SrPtPdO6 in P312 by r²SCAN => density of states within about 0.2 eV of the Fermi energy 1.045 states/eV per atom
Sc6Zn5Si in Cmmm by r²SCAN => density of states within about 0.4 eV of the Fermi energy 0.636 states/eV per atom
cubic perovskite strontium metasilicate, Bi atom occupying a Sr lattice site, 1 in 8 by HSEsol (remark: doubtful) => net magnetic moment of the simulation cell (spin only) 0.000 μB, highest spin magnetic moment among all atomic sites 0.000 μB
Ba2NiBiO6 in Fm-3m by r²SCAN (remark: doubtful) => density of states within about 0.4 eV of the Fermi energy 0.175 states/eV per atom
YScTe in P4/nmm, neutral Sc-site vacancy, 24-atom cell, from the pure elements by r2SCAN+SOC (remark: doubtful: it includes the strain energy of another functional's geometry) => defect formation enthalpy ΔHf 0.09 eV
Ti2MoC2Si in P3m1, Ge atom occupying a Si lattice site (6-fold site), 1 in 8 by r2SCAN+SOC (remark: doubtful: the cells may differ in a second way, such as a distortion that only some of them made, so their differences needn't come from the stated change) => energy of substitution 0.06 eV
In4AlAsSb4 in P1, Ga atom occupying an In lattice site (site 4 of 4), 1 in 12 by optB88-vdW (remark: doubtful: it includes the strain energy of another functional's geometry) => energy of substitution -0.11 eV
PbSnS2 in P21/c, sheet, 3 layers by rVV10 => EA 3.43 eV
Cs3NbO8 in I-42m, neutral interstitial F atom, 24-atom cell by HSE06 => calculated largest Eg near the Fermi energy 2.326 eV, calculated HOMO-LUMO gap 2.141 eV, net magnetic moment of the simulation cell (spin only) 1 μB, highest spin magnetic moment among all atomic sites 0.410 μB
SrRh2Sn2 in I4/mmm by HSE06 (remark: doubtful: it includes the strain energy of another functional's geometry) => enthalpy of formation -0.76 eV per atom
Ga2Al3N4P in I-4m2, Si atom occupying a N lattice site (next to 4 Al), 1 in 20 by GGA-PBEsol => density of states within about 0.4 eV of the Fermi energy 0.074 states/eV per atom
M-fergusonite lutetium orthoniobate, Se atom occupying an O lattice site (3-fold site), 1 in 16 by SevenNet-l3i5 (machine-learned potential) => energy of substitution 5.18 eV
Cr3HfTi2N6 in P3m1 by r²SCAN => a 3.033 Å, unit-cell edge length c 14.47 Å
SnSi8C in Cm, (010) surface, 3.7 Å film by GGA-PBEsol => specific surface energy 1.01 J m-2
U4SbPN4 in Cmmm by PBEsol+SOC => density of states within about 0.4 eV of the Fermi energy 1.451 states/eV per atom, highest spin magnetic moment among all atomic sites 1.146 μB, maximum magnitude of the site-projected orbital moment 1.287 μB
K4CdBi2 in R-3m, neutral Bi-site vacancy, 28-atom cell, from the pure elements by MACE-MPA-0 (machine-learned potential) => defect formation enthalpy ΔHf 1.20 eV
Cd8S6SeTe in R3m, neutral Cd-site vacancy (site 7 of 8), 48-atom cell, from the pure elements by r²SCAN => defect formation enthalpy ΔHf 4.14 eV
Rh2In3, (0001) film, about 11 Å thick, with Al for the outermost In by r²SCAN => density of states within about 0.2 eV of the Fermi energy 0.497 states/eV per atom
wurtzite boron monophosphide in P6_3mc, (10-10) surface, 11.0 Å film by r2SCAN+D4 => EA 4.42 eV
MnSnNi6 in Fm-3m by OFR2 => density of states within about 0.4 eV of the Fermi energy 0.807 states/eV per atom, spin polarisation in the vicinity of the Fermi level -10.75 %, highest spin magnetic moment among all atomic sites 3.492 μB, MnNi3–SnNi3 mixing energy (Pm-3m endmembers as reference) 41.35 meV per atom
ZrNi2Si2 in I4/mmm, Au atom occupying a Ni lattice site, 1 in 10 by vdW-DF3-opt1 => density of states within about 0.4 eV of the Fermi energy 0.564 states/eV per atom
HgZn2S3 in R3m, (11-20) surface, 5.8 Å film by GGA-PBEsol => specific surface energy 0.37 J m-2
W4MoO12 in I4/mmm, neutral O self-interstitial, 34-atom cell by LDA (remark: doubtful) => net magnetic moment of the simulation cell (spin only) 2.847 μB
BiSeCl (bismuth selenide chloride) in Pnma by r²SCAN => V/N 29.4 Å³ per atom